Simulation summary

transition-state theory on r2SCAN+rVV10 run on clean ruthenium (0001) surface, reaction Ru(chd)(CO)3 → Ru(chd)(CO)2* + CO* (Ru(chd)(CO)3 = tricarbonyl(1,3-cyclohexadiene)ruthenium) at a full inhibitor layer of butylphosphonic acid (bound by BuPO3H2 → PC4H10O3* + ½ H2; 5.7 per nm²), 1.57 nm² cell, gas at 10 Pa (remark: not checked against measurements; a surface atom is drawn up, over an unknown barrier; from a constrained structure, not a true saddle; other bonds change too; the final products' energy is unknown; the reference layer relaxed to a lower form; the top may be a constrained point on the way into the layer; with estimated vibrations) finished: base-10 logarithm of the per-site net rate in s⁻¹ at 150 °C, assuming no competing reactions = -73.6, base-10 logarithm of the per-site net rate in s⁻¹ at 250 °C, assuming no competing reactions = -60.3, base-10 logarithm of the per-site net rate in s⁻¹ at 350 °C, assuming no competing reactions = -51.2
transition-state theory on rev-vdW-DF2//r2SCAN+rVV10 run on methylated a-SiO2 slab modeling SiOCH, bearing 2.8 Si-CH3 groups and 1.4 OH groups per nm², reaction O-H* + B2H6 → O-BH2* + BH3* + H2 (with further changes of bonds), 1.45 nm² cell, gas at 10 Pa (remark: this method missed its lab check on sticking probabilities; one patch of a glass that a learned potential made; other bonds change too; the slab may have a lower form) finished: base-10 logarithm of the per-site net rate in s⁻¹ at 150 °C, assuming no competing reactions = -8.0, base-10 logarithm of the per-site net rate in s⁻¹ at 250 °C, assuming no competing reactions = -6.2, base-10 logarithm of the per-site net rate in s⁻¹ at 350 °C, assuming no competing reactions = -5.0, base-10 logarithm of the per-site net rate in s⁻¹ at 450 °C, assuming no competing reactions = -4.1
transition-state theory on r2SCAN+rVV10 run on clean platinum (111) surface, reaction SiMe3(NMe2) → C5H14NSi* + H* (by C-H scission; SiMe3(NMe2) = (dimethylamino)trimethylsilane), 1.07 nm² cell, gas at 10 Pa (remark: this method missed its lab check on sticking probabilities; assumes that the H is carried off; its electronic state is in doubt) finished: base-10 logarithm of the per-site net rate in s⁻¹ at 150 °C, assuming no competing reactions = 4.4, base-10 logarithm of the per-site net rate in s⁻¹ at 250 °C, assuming no competing reactions = 4.3, base-10 logarithm of the per-site net rate in s⁻¹ at 350 °C, assuming no competing reactions = 4.3, base-10 logarithm of the per-site net rate in s⁻¹ at 450 °C, assuming no competing reactions = 4.1
transition-state theory on rev-vdW-DF2//r2SCAN+rVV10 run on amorphous Ta2O5 surface with an OH density of 4.7 nm⁻², reaction [C2H3O2]H* + HfCl4 → [C2H3O2]HfCl3* + HCl at a full inhibitor layer of acetic acid (bound by AcOH + OH* → C2H3O2* + H2O; 3.9 per nm²), 1.27 nm² cell, gas at 10 Pa (remark: not checked against measurements; an unconfirmed saddle; one patch of a glass that a learned potential made; the slab has a lower form; with estimated vibrations) finished: base-10 logarithm of the per-site net rate in s⁻¹ at 150 °C, assuming no competing reactions = -1.9, base-10 logarithm of the per-site net rate in s⁻¹ at 250 °C, assuming no competing reactions = 0.9, base-10 logarithm of the per-site net rate in s⁻¹ at 350 °C, assuming no competing reactions = 2.3
transition-state theory on r2SCAN+rVV10 run on amorphous Al2O3 surface with an OH density of 7.2 nm⁻², reaction O-H* + Mo(cht)(CO)3 → O-Mo(CO)3(cht·H)* (Mo(cht)(CO)3 = tricarbonyl(cycloheptatriene)molybdenum), 1.11 nm² cell, gas at 10 Pa (remark: this method missed its lab check on sticking probabilities; a lower path may exist; includes a surface proton's move; one patch of a glass that a learned potential made; the product can fall back, so it assumes a further step that takes 1 s; the slab has a lower form; with estimated vibrations) finished: base-10 logarithm of the per-site net rate in s⁻¹ at 150 °C, assuming no competing reactions = -9.7, base-10 logarithm of the per-site net rate in s⁻¹ at 250 °C, assuming no competing reactions = -10.8, base-10 logarithm of the per-site net rate in s⁻¹ at 350 °C, assuming no competing reactions = -11.5, base-10 logarithm of the per-site net rate in s⁻¹ at 450 °C, assuming no competing reactions = -12.0
transition-state theory on r2SCAN+rVV10 run on clean cobalt (0001) surface, reaction Hf(NMe2)4 → C8H23HfN4* + H* (by C-H scission; Hf(NMe2)4 = tetrakis(dimethylamido)hafnium) at a full inhibitor layer of butanethiol (bound by BuSH → C4H9S* + ½ H2; 6.1 per nm²), less one molecule per cell,, 1.47 nm² cell, gas at 10 Pa (remark: not checked against measurements; a surface atom is drawn up, over an unknown barrier; from a constrained structure, not a true saddle; the final products' energy is unknown; with estimated vibrations) finished: base-10 logarithm of the per-site net rate in s⁻¹ at 150 °C, assuming no competing reactions = -39.4, base-10 logarithm of the per-site net rate in s⁻¹ at 250 °C, assuming no competing reactions = -32.9, base-10 logarithm of the per-site net rate in s⁻¹ at 350 °C, assuming no competing reactions = -28.5
transition-state theory on ωB97M-V//r2SCAN+rVV10 run on amorphous Si2N2O with 1.7 NH2, 3.4 OH and 3.4 NH per nm², reaction O-H* + Si3H8 → O-SiH(SiH3)2* + H2, 1.18 nm² cell, gas at 10 Pa (remark: r2SCAN+rVV10 missed its lab check on sticking probabilities; its edge-sharing tetrahedra may be unusually reactive; one patch of a glass that a learned potential made; the slab has a lower form) finished: base-10 logarithm of the per-site net rate in s⁻¹ at 150 °C, assuming no competing reactions = -11.1, base-10 logarithm of the per-site net rate in s⁻¹ at 250 °C, assuming no competing reactions = -9.1, base-10 logarithm of the per-site net rate in s⁻¹ at 350 °C, assuming no competing reactions = -7.7, base-10 logarithm of the per-site net rate in s⁻¹ at 450 °C, assuming no competing reactions = -6.7
transition-state theory on HSE06-D3(BJ)//r2SCAN+rVV10 run on amorphous Si3N4 with 4.3 NH2 and 4.3 NH per nm², reaction [C7H5O2]* + HfCl4 → Cl* + [C7H5O2]HfCl3 at a full inhibitor layer of benzoic acid (bound by PhCOOH + NH2* → C7H5O2* + NH3; 4.3 per nm²), less one molecule per cell,, 1.16 nm² cell, gas at 10 Pa (remark: not checked against measurements; its edge-sharing tetrahedra may be unusually reactive; one patch of a glass that a learned potential made; the slab has a lower form; with estimated vibrations) finished: base-10 logarithm of the per-site net rate in s⁻¹ at 150 °C, assuming no competing reactions = -15.1, base-10 logarithm of the per-site net rate in s⁻¹ at 250 °C, assuming no competing reactions = -12.6, base-10 logarithm of the per-site net rate in s⁻¹ at 350 °C, assuming no competing reactions = -10.8
transition-state theory on rev-vdW-DF2//r2SCAN+rVV10 run on wurtzite CoO(0001) with 5.7 bridging OH per nm² (a model of cobalt's native oxide), reaction C6H6N* + H2 → aniline + H* at a full inhibitor layer of aniline (bound by aniline + OH* → C6H6N* + H2O; 3.6 per nm²), 1.40 nm² cell, gas at 10 Pa (remark: r2SCAN+rVV10 missed its lab check on layers' densities and losses; includes a rearrangement of the surface; the reference surface relaxed to a lower form; the surface rearranged as it relaxed; this method nearly closes the oxide's gap) finished: base-10 logarithm of the per-site net rate in s⁻¹ at 150 °C, assuming no competing reactions = -2.3, base-10 logarithm of the per-site net rate in s⁻¹ at 250 °C, assuming no competing reactions = -1.3, base-10 logarithm of the per-site net rate in s⁻¹ at 350 °C, assuming no competing reactions = -0.7, base-10 logarithm of the per-site net rate in s⁻¹ at 450 °C, assuming no competing reactions = -0.2
transition-state theory on rev-vdW-DF2//r2SCAN+rVV10 run on m-ZrO2(-111) hydroxylated with 4.5 bridging OH nm⁻², reaction O-[C5H13O2Si]* + MoO2Cl2 → O-MoOCl2(O[C5H13O2Si])* at a full inhibitor layer of trimethoxy(propyl)silane (bound by Si(nPr)(OMe)3 + H* → SiC5H13O2* + CH4O; 2.3 per nm²), 1.33 nm² cell, gas at 10 Pa (remark: not checked against measurements; from a constrained structure, not a true saddle; other bonds change too; the product can fall back, so it assumes a further step that takes 1 s; the true top may be higher; with estimated vibrations) finished: base-10 logarithm of the per-site net rate in s⁻¹ at 250 °C, assuming no competing reactions = -14.3, base-10 logarithm of the per-site net rate in s⁻¹ at 400 °C, assuming no competing reactions = -14.4, base-10 logarithm of the per-site net rate in s⁻¹ at 550 °C, assuming no competing reactions = -14.4
transition-state theory on r2SCAN+rVV10 run on clean tungsten (110) surface, reaction [C5H14NSi]* + Ru(EtCp)2 → EtCp* + [C5H14NSi]Ru(EtCp)* (Ru(EtCp)2 = bis(ethylcyclopentadienyl)ruthenium) at a full inhibitor layer of (dimethylamino)trimethylsilane (bound by SiMe3(NMe2) → SiC5H14N* + ½ H2; 2.0 per nm²), 1.48 nm² cell, gas at 10 Pa (remark: not checked against measurements; from a constrained structure, not a true saddle; the final products' energy is unknown; with estimated vibrations) finished: base-10 logarithm of the per-site net rate in s⁻¹ at 150 °C, assuming no competing reactions = -55.7, base-10 logarithm of the per-site net rate in s⁻¹ at 250 °C, assuming no competing reactions = -45.4, base-10 logarithm of the per-site net rate in s⁻¹ at 350 °C, assuming no competing reactions = -38.4
transition-state theory on rev-vdW-DF2//r2SCAN+rVV10 run on clean molybdenum (110) surface, reaction ZnEt2 → ZnEt* + Et* (ZnEt2 = diethylzinc) at a full inhibitor layer of (dimethylamino)trimethylsilane (bound by SiMe3(NMe2) → SiC5H14N* + ½ H2; 2.0 per nm²), 1.54 nm² cell, gas at 10 Pa (remark: not checked against measurements; a lower path may exist; from a constrained structure, not a true saddle; the inhibitors move aside, over an unknown barrier; the top may be a constrained point on the way into the layer; with estimated vibrations) finished: base-10 logarithm of the per-site net rate in s⁻¹ at 150 °C, assuming no competing reactions = -1.7, base-10 logarithm of the per-site net rate in s⁻¹ at 250 °C, assuming no competing reactions = -1.5, base-10 logarithm of the per-site net rate in s⁻¹ at 350 °C, assuming no competing reactions = -1.5
transition-state theory on HSE06-D3(BJ)//r2SCAN+rVV10 run on Si(100)-(2×1) with two H per dimer, one on each dimer atom, reaction Si-H* + Hf(MeCp)2Me2 → Si-Hf(MeCp)2Me* + CH4 (Hf(MeCp)2Me2 = dimethylbis(methylcyclopentadienyl)hafnium), 1.18 nm² cell, gas at 10 Pa (remark: r2SCAN+rVV10 missed its lab check on sticking probabilities; crowded by its periodic images) finished: base-10 logarithm of the per-site net rate in s⁻¹ at 150 °C, assuming no competing reactions = -5.5, base-10 logarithm of the per-site net rate in s⁻¹ at 250 °C, assuming no competing reactions = -4.8, base-10 logarithm of the per-site net rate in s⁻¹ at 350 °C, assuming no competing reactions = -4.3, base-10 logarithm of the per-site net rate in s⁻¹ at 450 °C, assuming no competing reactions = -4.0
transition-state theory on r2SCAN+rVV10 run on bare TiN(100) slab, reaction Mo(C6H6)2 → C12H11Mo* + H* (by C-H scission, with the H going to the surface's N), 1.16 nm² cell, gas at 10 Pa (remark: this method missed its lab check on sticking probabilities; a structure isn't fully relaxed; the product can fall back, so it assumes a further step that takes 1 s; with estimated vibrations) finished: base-10 logarithm of the per-site net rate in s⁻¹ at 150 °C, assuming no competing reactions = -12.9, base-10 logarithm of the per-site net rate in s⁻¹ at 250 °C, assuming no competing reactions = -13.0, base-10 logarithm of the per-site net rate in s⁻¹ at 350 °C, assuming no competing reactions = -13.1, base-10 logarithm of the per-site net rate in s⁻¹ at 450 °C, assuming no competing reactions = -13.1
transition-state theory on r2SCAN+rVV10 run on a-WO3 with 4.1 OH/nm² (W native oxide model), reaction O-[C3H9Si]* + MoO2Cl2 → O-MoOCl2(O[C3H9Si])* at a full inhibitor layer of (dimethylamino)trimethylsilane (bound by SiMe3(NMe2) + H* → SiC3H9* + C2H7N; 2.7 per nm²), 1.46 nm² cell, gas at 10 Pa (remark: not checked against measurements; one patch of a glass that a learned potential made; the product can fall back, so it assumes a further step that takes 1 s; with estimated vibrations) finished: base-10 logarithm of the per-site net rate in s⁻¹ at 250 °C, assuming no competing reactions = -15.2, base-10 logarithm of the per-site net rate in s⁻¹ at 400 °C, assuming no competing reactions = -13.1, base-10 logarithm of the per-site net rate in s⁻¹ at 550 °C, assuming no competing reactions = -13.2
transition-state theory on rev-vdW-DF2//r2SCAN+rVV10 run on bare C54 TiSi2(001) surface, reaction Hf(OiPr)4 → Hf(OiPr)3* + OiPr* (with further changes of bonds; Hf(OiPr)4 = tetraisopropoxohafnium), 1.57 nm² cell, gas at 10 Pa (remark: this method missed its lab check on sticking probabilities; a higher saddle may lie on the way; a lower path may exist; includes a rearrangement of the surface; other bonds change too; the product can fall back, so it assumes a further step that takes 1 s; the slab has a lower form) finished: base-10 logarithm of the per-site net rate in s⁻¹ at 150 °C, assuming no competing reactions = -1.5, base-10 logarithm of the per-site net rate in s⁻¹ at 250 °C, assuming no competing reactions = -1.0, base-10 logarithm of the per-site net rate in s⁻¹ at 350 °C, assuming no competing reactions = -0.7, base-10 logarithm of the per-site net rate in s⁻¹ at 450 °C, assuming no competing reactions = -0.5
transition-state theory on ωB97M-V//r2SCAN+rVV10 run on amorphous HfO2 surface with an OH density of 6.7 nm⁻², reaction [C6H13S]* + Hf(NMe2)4 → NMe2* + [C6H13S]Hf(NMe2)3 (Hf(NMe2)4 = tetrakis(dimethylamido)hafnium) at a full inhibitor layer of hexanethiol (bound by HexSH + OH* → C6H13S* + H2O; 4.2 per nm²), 1.19 nm² cell, gas at 10 Pa (remark: not checked against measurements; from a constrained structure, not a true saddle; in the adsorbed product the ligand only bridges to the surface; one patch of a glass that a learned potential made; the constraint may raise the top; the products lie above the transition state; the separated products may be too high; with estimated vibrations) finished: base-10 logarithm of the per-site net rate in s⁻¹ at 150 °C, assuming no competing reactions = -22.5, base-10 logarithm of the per-site net rate in s⁻¹ at 250 °C, assuming no competing reactions = -18.4, base-10 logarithm of the per-site net rate in s⁻¹ at 350 °C, assuming no competing reactions = -16.7
transition-state theory on optB88-vdW//r2SCAN+rVV10 run on AlN(0001) with θ(NH2) = 0.75 and θ(NH3) = 0.25 per top-layer Al atom, reaction N-H* + MoF6 → N-MoF5* + HF, 1.00 nm² cell, gas at 10 Pa (remark: r2SCAN+rVV10 missed its lab check on sticking probabilities; a lower path may exist; a proton moves first, over the path's highest saddle; includes a surface proton's move; other bonds change too; the polar slab has an unscreened field) finished: base-10 logarithm of the per-site net rate in s⁻¹ at 150 °C, assuming no competing reactions = -1.9, base-10 logarithm of the per-site net rate in s⁻¹ at 250 °C, assuming no competing reactions = -1.7, base-10 logarithm of the per-site net rate in s⁻¹ at 350 °C, assuming no competing reactions = -1.6, base-10 logarithm of the per-site net rate in s⁻¹ at 450 °C, assuming no competing reactions = -1.4
transition-state theory on rev-vdW-DF2//r2SCAN+rVV10 run on clean copper (111) surface, reaction HfCp2Cl2 → Hf(C5H5)2Cl* + Cl* (HfCp2Cl2 = dichlorobis(cyclopentadienyl)hafnium), 0.88 nm² cell, gas at 10 Pa (remark: this method missed its lab check on sticking probabilities; the product can fall back, so it assumes a further step that takes 1 s) finished: base-10 logarithm of the per-site net rate in s⁻¹ at 150 °C, assuming no competing reactions = -9.5, base-10 logarithm of the per-site net rate in s⁻¹ at 250 °C, assuming no competing reactions = -10.2, base-10 logarithm of the per-site net rate in s⁻¹ at 350 °C, assuming no competing reactions = -10.7, base-10 logarithm of the per-site net rate in s⁻¹ at 450 °C, assuming no competing reactions = -11.0
transition-state theory on ωB97M-V//r2SCAN+rVV10 run on amorphous TiO2 surface with an OH density of 4.1 nm⁻², reaction O-H* + Ru(tmm)(CO)3 → O-Ru(CO)3(tmm·H)* (Ru(tmm)(CO)3 = tricarbonyl(trimethylenemethane)ruthenium) at a full inhibitor layer of pyridine (bound by pyridine + H* → C5H6N*; 1.4 per nm²), less one molecule per cell,, 1.46 nm² cell, gas at 10 Pa (remark: not checked against measurements; one patch of a glass that a learned potential made; the product can fall back, so it assumes a further step that takes 1 s; with estimated vibrations) finished: base-10 logarithm of the per-site net rate in s⁻¹ at 150 °C, assuming no competing reactions = -6.8, base-10 logarithm of the per-site net rate in s⁻¹ at 250 °C, assuming no competing reactions = -5.9, base-10 logarithm of the per-site net rate in s⁻¹ at 350 °C, assuming no competing reactions = -6.9
transition-state theory on HSE06-D3(BJ)//r2SCAN+rVV10 run on Cu2O(100) slab with 5.6 bridge-bonded OH per nm² (native Cu oxide model), reaction O-H* + AlMe2(OiPr) → O-AlMe2* + iPrOH (AlMe2(OiPr) = isopropoxodimethylaluminium), 1.43 nm² cell, gas at 10 Pa (remark: r2SCAN+rVV10 missed its lab check on sticking probabilities; includes a rearrangement of the surface) finished: base-10 logarithm of the per-site net rate in s⁻¹ at 150 °C, assuming no competing reactions = 4.4, base-10 logarithm of the per-site net rate in s⁻¹ at 250 °C, assuming no competing reactions = 4.3, base-10 logarithm of the per-site net rate in s⁻¹ at 350 °C, assuming no competing reactions = 4.3, base-10 logarithm of the per-site net rate in s⁻¹ at 450 °C, assuming no competing reactions = 4.3